Calculated properties

Formula & Method & Remark & Result \\
\hline
non-crystalline B60H40 (at.%, ρ = 1.435 g/cm³) & r2SCAN+rVV10 & a learned potential made the glass & phonon heat capacity C_v(500 K) in the harmonic approximation 2.22 kJ/(kg K); phonon heat capacity C_v(600 K) in the harmonic approximation 2.47 kJ/(kg K) \\
non-crystalline 44.3Ta2O5·47.3PbO·8.4Al2O3 & r2SCAN+rVV10 & a learned potential made the glass & phonon heat capacity C_v(100 K) in the harmonic approximation 0.133 kJ/(kg K); phonon heat capacity C_v(150 K) in the harmonic approximation 0.183 kJ/(kg K); phonon heat capacity C_v(200 K) in the harmonic approximation 0.222 kJ/(kg K); phonon heat capacity C_v(250 K) in the harmonic approximation 0.251 kJ/(kg K); phonon heat capacity C_v(300 K) in the harmonic approximation 0.273 kJ/(kg K); phonon heat capacity C_v(400 K) in the harmonic approximation 0.302 kJ/(kg K) \\
amorphous Ti74Ba26 oxide & r2SCAN+rVV10 & a learned potential made the glass & phonon heat capacity C_v(100 K) in the harmonic approximation 0.218 kJ/(kg K); phonon heat capacity C_v(150 K) in the harmonic approximation 0.326 kJ/(kg K); phonon heat capacity C_v(200 K) in the harmonic approximation 0.410 kJ/(kg K); phonon heat capacity C_v(250 K) in the harmonic approximation 0.473 kJ/(kg K); phonon heat capacity C_v(300 K) in the harmonic approximation 0.519 kJ/(kg K); phonon heat capacity C_v(400 K) in the harmonic approximation 0.579 kJ/(kg K) \\
non-crystalline Si88C7H5 (ρ = 2.243 g/cm³) & r2SCAN+rVV10 & a learned potential made the glass & phonon heat capacity C_v(100 K) in the harmonic approximation 0.294 kJ/(kg K); phonon heat capacity C_v(150 K) in the harmonic approximation 0.465 kJ/(kg K); phonon heat capacity C_v(200 K) in the harmonic approximation 0.593 kJ/(kg K); phonon heat capacity C_v(250 K) in the harmonic approximation 0.683 kJ/(kg K); phonon heat capacity C_v(300 K) in the harmonic approximation 0.746 kJ/(kg K); phonon heat capacity C_v(400 K) in the harmonic approximation 0.823 kJ/(kg K) \\